DFT results

Q: What does HSE06 give for TaWCo3Cu (R3m)?
A: The density of states within about 0.2 eV of the Fermi energy is 0.544 states/eV per atom, the degree of spin polarisation around E_F is -20.08 % and the highest spin magnetic moment among all atomic sites is 2.179 μB.

Q: What does r2SCAN give for MnCrFe2 (Fm-3m) (remark: doubtful)?
A: The compression modulus is 96 GPa.